SrCuTeF [P4/nmm, tetragonal] by hybrid DFT (HSE06) => calculated least direct gap 2.54 eV
LuCoSi [P63/mmc] by DFT (r2SCAN) => net moment 0.00 μB per atom
RbKTe2 [P-62m] by hybrid DFT (HSE06) => calculated least direct gap 1.72 eV
MgB2O4 [C2/c] by hybrid DFT (HSE06) => calculated band gap 7.10 eV
Pb₃TeO₆ [C2/m, monoclinic] by DFT (r2SCAN) => net moment 0.00 μB per atom
Ag2CuVTe4 [P-42m] by DFT (r2SCAN) => net moment 0.00 μB per atom
Sc₃IrPt₂Sn₃ intermetallic [P6̄2m, hexagonal] by DFT (r2SCAN) => net moment 0.00 μB per atom
RbAsF₆ [Fm3̄m, cubic] by r2SCAN+rVV10 => energy of formation -2.63 eV per atom
RbGaSn₂S₆ (rubidium gallium tin sulfide) [P1, triclinic] by r2SCAN+rVV10 => mass that the first step takes up as O2 9.6 %
CsNaCrF₆ (cesium sodium chromium fluoride) [F4̄3m, cubic] by r2SCAN+U => energy of formation -2.90 eV per atom
sulvanite-type Cu₃TaSe₄ by r2SCANh => calculated least direct gap 2.93 eV, density 6.23 g/cm³, energy above competing phases -110 meV/atom
LiSr₂Ir₃ intermetallic [R3̄m, rhombohedral] by DFT (r2SCAN) => net moment 0.22 μB per atom
CsCuO₂ (cesium copper oxide) [Cmcm, orthorhombic] by DFT (r2SCAN) => energy to give off O2 2.70 eV per molecule, mass that the first step gives off as O2 3.8 %
Ba2FeWO6 [P-6m2] by hybrid DFT (HSE06) => band gap by HSE06 1.15 eV
KAg₂BS₃ [C2/c, monoclinic] by r2SCAN+rVV10 => energy of formation -0.56 eV per atom
BaBeSiO₄ [F4̄3m, cubic] by DFT (r2SCAN) => density 3.94 g/cm³, energy above competing phases 43 meV/atom, cohesive energy 6.27 eV/atom